DFT-LDA predicts that v_As^0 (site 4 of 6) in Ga7PAs6 (No. 8) (28-atom supercell) has a calculated energy gap between occupied and unoccupied states of 0.000 eV.
PET-OMAD-S (machine-learned potential) predicts that Ga5BAs6 (No. 6) has an average volume per atom of 21.0 Å3/atom.